We ran transition-state theory on r²SCAN+rVV10 on the etch step (*Si)2(*SiH)SiF + HF(g) → (*Si)(*SiH)SiF2 + *SiH (HF breaking the Si-Si back bond; biaxially strained by +2%) on Si(100)(2×1) with two H atoms per dimer (one on each Si) (in-plane cell area of 1.23 nm²) (remark: this method missed its lab check on barriers) and found that its log base 10 of the number of barrier crossings per second per open site from the gas at 25 °C and 1 Torr is -15.1, its log base 10 of the number of barrier crossings per second per open site from the gas at 250 °C and 1 Torr is -7.3, its log base 10 of the number of barrier crossings per second per open site from the gas at 600 °C and 1 Torr is -3.1, its base-10 logarithm of the first-order rate constant in s⁻¹ for reaction of the adsorbed reactant at 25 °C is -11.8, its base-10 logarithm of the first-order rate constant in s⁻¹ for reaction of the adsorbed reactant at 250 °C is -1.6 and its base-10 logarithm of the first-order rate constant in s⁻¹ for reaction of the adsorbed reactant at 600 °C is 3.9. We ran transition-state theory on ωB97M-V//r²SCAN+rVV10 on the ligand transfer F* + Si(CH3)4 → CH3* + SiF(CH3)3, which hands CH3 to a top La atom (originally bonded to 9 F) on LaF3(0001) (1.33 nm² cell) (remark: r2SCAN+rVV10 missed its lab check on barriers) and found that its log10 of the rate in s⁻¹ at which a free site reacts over the barrier with the gas at 1 Torr, 150 °C is -18.9, its log10 of the rate in s⁻¹ at which a free site reacts over the barrier with the gas at 1 Torr, 250 °C is -15.1, its log10 of the rate in s⁻¹ at which a free site reacts over the barrier with the gas at 1 Torr, 350 °C is -12.6, its log10 of the first-order rate constant in s⁻¹ for reaction of the adsorbed reactant at 150 °C is -13.2, its log10 of the first-order rate constant in s⁻¹ for reaction of the adsorbed reactant at 250 °C is -8.4 and its log10 of the first-order rate constant in s⁻¹ for reaction of the adsorbed reactant at 350 °C is -5.1. When the ligand transfer F* + SiCl4 → Cl* + SiFCl3, which hands Cl to a top Zr atom (originally bonded to 5 F and 3 O) on fluorinated monoclinic ZrO$_2$($\bar{1}$11) surface at a F coverage of 18.0 nm⁻² (cell area 1.33 nm²) is calculated with transition-state theory on RPBE//r²SCAN+rVV10 (remark: r2SCAN+rVV10 missed its lab check on barriers; a higher saddle may lie on the way; the starting site has a lower form; the surface is metastable, as it has a lower form; this method's largest rise lies between other states), the log10 of the rate in s⁻¹ at which a free site reacts over the barrier with the gas at 1 Torr, 150 °C is -27.6, the log10 of the rate in s⁻¹ at which a free site reacts over the barrier with the gas at 1 Torr, 250 °C is -22.2 and the log10 of the rate in s⁻¹ at which a free site reacts over the barrier with the gas at 1 Torr, 350 °C is -18.5. We ran transition-state theory on HSE06-D3(BJ)//r²SCAN+rVV10 on the reaction In(CH3)3(g) + H* → In(CH3)2* + CH4(g) (exchange with a surface group; the molecule's C atom bonds to the surface group's H atom, and the rest of the molecule stays on the surface) at a surface N atom on H-covered (000$\bar{1}$) surface of GaN (0.75 ML H coverage, 1.05 nm² surface cell) (remark: not checked against measurements) and found that its decadic logarithm of the rate per available site in 1/s, from the gas phase over the barrier, at 1 Torr and 700 °C is 3.1, its decadic logarithm of the rate per available site in 1/s, from the gas phase over the barrier, at 1 Torr and 900 °C is 2.7, its decadic logarithm of the rate per available site in 1/s, from the gas phase over the barrier, at 1 Torr and 1100 °C is 2.4, its log₁₀ of the first-order rate constant for reaction from the adsorbed state, in s⁻¹, at 700 °C is 7.0, its log₁₀ of the first-order rate constant for reaction from the adsorbed state, in s⁻¹, at 900 °C is 8.2 and its log₁₀ of the first-order rate constant for reaction from the adsorbed state, in s⁻¹, at 1100 °C is 9.1. We ran transition-state theory on ωB97M-V//r²SCAN+rVV10 on the ligand transfer F* + HI → I* + HF, which hands I to a top Al atom (originally bonded to 3 O and 3 F) on fluorinated α-Al2O3(0001), with 15.3 F per nm² (1.37 nm² cell) (remark: r2SCAN+rVV10 missed its lab check on barriers; a lower path may exist) and found that its log10 of the rate in s⁻¹ at which a free site reacts over the barrier with the gas at 1 Torr, 150 °C is -40.4, its log10 of the rate in s⁻¹ at which a free site reacts over the barrier with the gas at 1 Torr, 250 °C is -32.1, its log10 of the rate in s⁻¹ at which a free site reacts over the barrier with the gas at 1 Torr, 350 °C is -26.4, its log10 of the first-order rate constant in s⁻¹ for reaction of the adsorbed reactant at 150 °C is -32.7 and its log10 of the first-order rate constant in s⁻¹ for reaction of the adsorbed reactant at 250 °C is -24.1. We ran transition-state theory on RPBE//r²SCAN+rVV10 on the reaction SiH4(g) + H* → SiH3* + H2(g) (exchange with a surface group; the molecule's H atom bonds to the surface group's H atom, and the rest of the molecule stays on the surface) at a surface P atom on H-passivated GaP(001) with a 2×2 reconstruction (a single H on every dimer, surface cell of 1.18 nm²) (remark: not checked against measurements) and found that its decadic logarithm of the rate per available site in 1/s, from the gas phase over the barrier, at 1 Torr and 400 °C is -9.6, its decadic logarithm of the rate per available site in 1/s, from the gas phase over the barrier, at 1 Torr and 550 °C is -7.2 and its decadic logarithm of the rate per available site in 1/s, from the gas phase over the barrier, at 1 Torr and 700 °C is -5.6. When the reaction SiH3CH3(g) → SiH2CH3* + H* (dissociative adsorption) at the two atoms of one dimer (bare Ge and bare Ge) on biaxially strained (−3.0%) clean Ge(001)-(2×1) (surface supercell of 2.41 nm²) is calculated with transition-state theory on RPBE//r²SCAN+rVV10 (remark: r2SCAN+rVV10 missed its lab check on barriers), the decadic logarithm of the rate per available site in 1/s, from the gas phase over the barrier, at 1 Torr and 300 °C is -5.8, the decadic logarithm of the rate per available site in 1/s, from the gas phase over the barrier, at 1 Torr and 400 °C is -4.6 and the decadic logarithm of the rate per available site in 1/s, from the gas phase over the barrier, at 1 Torr and 500 °C is -3.7. When the reaction SiH3Cl(g) → SiH3* + Cl* (dissociative adsorption) at neighbouring atoms of two dimers in one row (bare Ge and bare Ge) on Si(001)-(2×1) with all other surface sites capped by H (surface supercell of 2.36 nm²) is calculated with transition-state theory on RPBE//r²SCAN+rVV10 (remark: r2SCAN+rVV10 missed its lab check on barriers), the decadic logarithm of the rate per available site in 1/s, from the gas phase over the barrier, at 1 Torr and 400 °C is -0.5, the decadic logarithm of the rate per available site in 1/s, from the gas phase over the barrier, at 1 Torr and 600 °C is 0.1, the decadic logarithm of the rate per available site in 1/s, from the gas phase over the barrier, at 1 Torr and 800 °C is 0.5 and the decadic logarithm of the rate per available site in 1/s, from the gas phase over the barrier, at 1 Torr and 1000 °C is 0.9.